DFT results

OH-terminated α-cristobalite SiO2(101) bearing 4.9 single Si–OH groups per square nanometer, C atom (in C7H11Ru; bonded to H, 2 C and Ru) of the adsorbed product of the step O-H* + Ru(EtCp)(dmpd) → O-Ru(dmpd)* + EtCpH (dmpd = 2,4-dimethylpentadienyl), adsorbed at an areal density of 0.61/nm² / PBEsol ΔSCF on r2SCAN+rVV10 geometries (remark: not checked against measurements; the product may have lower forms) / core-level C 1s binding-energy shift (relative to C bonded to H, 2 C and Ru in gaseous Ru(EtCp)(dmpd), 1.42, 1.43 and 2.20 Å from its heavy neighbours) 0.70 eV